crystal  space group  case  functional  result
NH4BAsO4F  Cc  -  r2SCAN and r2SCAN+rVV10  largest component of the Pockels tensor 2.38 pm/V; (n³r)_max 9.26 pm/V; maximum n³r/ε with ε along the applied field 1.79 pm/V
natalyite (NaVSi2O6)  -  T = 600 K  r2SCAN+U  κ_L along a in a single 100 nm grain 3.1 W/m·K; b-axis κ_ph within one 100 nm crystallite 2.9 W/m·K; intragranular κ_lat along the c axis (grain size 100 nm) 5.2 W/m·K
Heusler Cu2ZrAl  -  -  r²SCAN  phonon energy at 50% accumulation of the 77 K electrical resistivity 8.1 meV
InTeSe  P21/c  -  r2SCAN+rVV10  calculated min. direct gap 1.19 eV; calculated band gap in the presence of spin-orbit coupling 1.02 eV
HoAgTe2  P-421m  -  r2SCAN+rVV10  Ag c-axis RMS displacement at 298 K 0.159 Å; rms thermal displacement of Ag atoms normal to the c axis at 298 K 0.157 Å; Ho c-axis RMS displacement at 298 K 0.105 Å; rms thermal displacement of Ho atoms normal to the c axis at 298 K 0.106 Å; Te c-axis RMS displacement at 298 K 0.107 Å; rms thermal displacement of Te atoms normal to the c axis at 298 K 0.109 Å
Rb3BAs2  C2/c  -  r2SCAN + spin-orbit coupling  intrinsic σ/τ at 900 K 9.8e-05 ×10¹⁸ per Ω m s
Y2(CN2)3  C2/m  at 300 K  r²SCAN  a-axis lattice thermal conductivity 6.9 W/m·K; b-direction phonon thermal conductivity k_ph 8.0 W/m·K; κ_ph ∥ c 14 W/m·K
La2MgNbO6  P21/c  -  r²SCAN  rms atomic displacement of lanthanum per Cartesian direction at 0 K 0.034 Å; rms atomic displacement of magnesium per Cartesian direction at 0 K 0.048 Å; rms atomic displacement of niobium per Cartesian direction at 0 K 0.032 Å; rms atomic displacement of oxygen per Cartesian direction at 0 K 0.058 Å
ZrPtAl  P-62m  -  PBEsol + spin-orbit coupling  plasma frequency 2.8 eV; Fermi velocity v_F (rms) 0.29 ×10⁶ m/s; Allen–Dynes logarithmically averaged phonon energy 11 meV; coupling-weighted RMS phonon energy 15 meV; λ⟨(ħω)²⟩ 140 meV²; phonon energy at which the cumulative electron-phonon coupling λ(ω) reaches half its total 11 meV
AgZnGaTe3  Cm  T = 300 K  r2SCAN+rVV10  a-axis lattice thermal conductivity 2.6 W/m·K; b-direction phonon thermal conductivity k_ph 3.4 W/m·K; κ_ph ∥ c 2.5 W/m·K
Cu2AsPO7  Cm  -  r2SCAN and HSE06  largest thickness-shear coupling k² 1.9 %; largest thin-film piezoelectric coefficient e_31,f 0.49 C/m²; maximum energy harvesting figure of merit 2.8 GPa
Rb2BeF4  Pnma  electrons  r2SCAN + spin-orbit coupling  Seebeck coefficient (1e+18 cm⁻³ doping, 900 K) -550 μV K⁻¹; Seebeck coefficient (1e+19 cm⁻³ doping, 900 K) -353 μV K⁻¹; Seebeck coefficient (1e+20 cm⁻³ doping, 900 K) -169 μV K⁻¹